{"formula": "Pt", "sg": "I4/mmm", "case": "(110) surface, 11.9 Å film", "xc": "HSE06", "remark": "doubtful: it includes the strain energy of another functional's geometry", "surface energy [J/m²]": 1.48, "experimental value": "Pt (Fm-3m): mean surface energy 2.28 J/m² (at the melting point)"}
{"formula": "La2O6PtZn", "sg": "R-3", "xc": "SevenNet-0 (machine-learned potential)", "shear modulus (Hill average) [GPa]": 45.24, "Young's modulus (Hill average) [GPa]": 122.9, "elastic constant C11 [GPa]": 217.0, "elastic constant C12 [GPa]": 138.8, "elastic constant C13 [GPa]": 103.4, "elastic constant C33 [GPa]": 190.7}
{"formula": "SrRuSi3", "sg": "I4mm", "case": "As substituting for Si (4-fold site), 1 in 27", "xc": "PET-OMAD-S (machine-learned potential)", "substitution energy [eV]": 0.00}
{"formula": "ClScSe", "sg": "Pmmn", "xc": "rVV10", "lowest optical phonon at the zone centre (negative if imaginary) [cm⁻¹]": 81.96}
{"formula": "Cd4Hg2SSeTe4", "sg": "C222", "xc": "r²SCAN", "density [g/cm³]": 6.276, "mean distance to the nearest neighbour [Å]": 2.717, "lattice constant a [Å]": 6.403, "lattice constant b [Å]": 19.00, "lattice constant c [Å]": 6.403, "mean distance from S to its 4 nearest neighbours [Å]": 2.598}
{"formula": "Fe4Hf5Mn", "sg": "P4/mmm", "xc": "PBEsol", "energy of formation [eV per atom]": -0.31}
{"formula": "hexagonal rubidium hexafluorogermanate", "sg": "P6_3mc", "case": "neutral Rb interstitial, supercell size: 36 atoms, reference: pure elements", "xc": "GAM", "remark": "doubtful: it includes the strain energy of another functional's geometry", "defect formation energy [eV]": 1.89}
{"formula": "CoCuO3", "sg": "R-3", "case": "Fe substituting for Co, 1 in 8", "xc": "PBEsol", "density of states within about 0.4 eV of the Fermi level [states/eV per atom]": 0.798, "spin polarisation near the Fermi level [%]": 1.89, "largest spin moment on one atom [μB]": 1.651}
{"formula": "Ba2FeNbO6", "sg": "Fm-3m", "case": "Cl substituting for O, 1 in 24", "xc": "HSE06", "remark": "not the ground state; doubtful: it includes the strain energy of another functional's geometry", "substitution energy [eV]": 3.20}
{"formula": "Se10Sn3Zr2", "sg": "C2/m", "case": "2D slab, 1 layer thick", "xc": "rVV10", "electron affinity [eV]": 5.45}
{"formula": "Se5TaTeZr2", "sg": "P1", "case": "neutral Ta interstitial, 36-atom host supercell", "xc": "r2SCAN+D3(BJ)", "largest shift of a host atom [Å]": 0.289}
{"formula": "BiGa5Sr5", "sg": "P-6m2", "case": "neutral vacancy on the Sr sublattice (5-fold site), supercell size: 33 atoms, reference: pure elements", "xc": "SG4", "remark": "doubtful: it includes the strain energy of another functional's geometry", "defect formation energy [eV]": 1.68}
{"formula": "Ca2NBr (calcium nitride bromide)", "sg": "R-3m", "case": "(11-20) surface, slab thickness = 5.5 Å", "xc": "PBEsol", "ionization potential [eV]": 2.93}
{"formula": "As4In6NP", "sg": "Pm", "case": "Te atom occupying an As lattice site (site 2 of 4), 1/8 substitution", "xc": "HSE06", "substitution energy [eV]": 0.11}
{"formula": "Ge3Ni5", "sg": "P6_3/mcm", "case": "Si atom occupying a Ge lattice site, 1/12 substitution", "xc": "r²SCAN", "lattice constant a [Å]": 6.829, "lattice constant c [Å]": 4.827, "mean distance from the doped site to its 9 nearest neighbours [Å]": 2.360, "change in volume per atom [%]": -0.745}
{"formula": "CsBr2", "sg": "I4/mmm", "case": "(110) surface, 13.8 Å film", "xc": "PBEsol", "theoretical band gap [eV]": 2.06}